Computed values

formula	case	method	remark	harmonic wavenumber (intensity-weighted mean) [cm-1]	harmonic wavenumber with D in place of H [cm-1]
α-cristobalite SiO2(101) with 4.9 single silanols per nm²	band of the Si-O stretch of OH bonded to Si (mixed with the motion of the slab's own bonds; 3 modes per cell) at the reacting site before the step O-HfBr3* + H2O → O-HfBr2(OH)* + HBr (earlier: HfBr4 binds at O-H and loses Br as HBr), 1.6 nm² cell	r²SCAN+rVV10	such values missed their lab check in r2SCAN+rVV10	970	944